| Formula | Case | Theory | Remark | Result |
|---|---|---|---|---|
| S at the Σ17 (410)[001] symmetric tilt grain boundary in fcc Cu | replacing Cu, 3.79 solute atoms per nm² | LAK + Landauer transport | the same calculation in r2SCAN missed its lab check on pure metals' clean boundaries; may not be converged | specific resistance added to the clean boundary's 0.547 fΩ m²; specific resistance 0.680 fΩ m²; mean electron reflection probability 43.5 %; Landauer conductance per area 0.6399 ×10¹⁵ S/m² |
| interstitial C at the asymmetric 64° grain boundary (8 -9 1 12)/(3 2 -5 -18) in hcp Ru | site ranked 3 of 106 from the most stable by a learned potential, 0.8 solute atoms per nm² | r2SCAN + Landauer transport | this method missed its lab check on pure metals' clean boundaries | specific resistance added to the clean boundary's -0.010 fΩ m²; specific resistance 0.682 fΩ m²; mean electron reflection probability (incident from the (8 -9 1 12) grain) 53.1 %; mean electron reflection probability (incident from the (3 2 -5 -18) grain) 55.0 %; Landauer conductance per area 0.7929 ×10¹⁵ S/m² |
| bcc Mo Σ17 (1 5̄ 5)/(7̄ 1̄ 1) asymmetric grain boundary (61.9°) with interstitial C | site at rank 14 of 64 in descending stability according to a machine-learned interatomic potential, solute atoms per area 0.71 nm⁻² | r2SCAN + Landauer transport | this method missed its lab check on pure metals' clean boundaries | specific resistance added to the clean boundary's 0.042 fΩ m²; specific resistance 0.994 fΩ m²; mean electron reflection probability (incident from the (1 -5 5) grain) 53.2 %; mean electron reflection probability (incident from the (-7 -1 1) grain) 55.7 %; Landauer conductance per area 0.5477 ×10¹⁵ S/m² |
| C impurity at an interstitial site in the Σ75 asymmetric GB of fcc Rh, θ = 52.2°, (3 4̄ 0)/(2 1̄1 10) | site at rank 100 of 141 in descending stability according to a machine-learned interatomic potential, solute atoms per area 0.92 nm⁻² | LAK + Landauer transport | the same calculation in r2SCAN missed its lab check on pure metals' clean boundaries; it moved off that site as it relaxed | specific resistance added to the clean boundary's 0.012 fΩ m²; specific resistance 0.415 fΩ m²; mean electron reflection probability (incident from the (3 -4 0) grain) 49.5 %; mean electron reflection probability (incident from the (2 -11 10) grain) 49.1 %; Landauer conductance per area 1.188 ×10¹⁵ S/m² |